According to hybrid DFT (HSE06), PaLiCsS3 [Cmcm, no. 63] has a calculated lowest direct bandgap of 2.31 eV.